Computed values

PBEsol gives a neutral manganese antisite on the antimony site in cubic CrMnRuSb in F$\bar{4}$3m, no. 216 (32-site supercell) (remark: doubtful) a density of states within about 0.4 eV of the Fermi level of 0.498 states/eV per atom, a spin polarisation near the Fermi level of 76.61 %, a net spin moment of the cell of 18 μB and a largest spin moment on one atom of 3.493 μB.

LDA gives Ni substituting for Fe in NpFe2Si2 in I4/mmm (1 in 10) a density of states within about 0.4 eV of the Fermi level of 1.815 states/eV per atom, a spin polarisation near the Fermi level of 61.70 %, a net spin moment of the cell of 14.73 μB and a largest spin moment on one atom of 3.043 μB.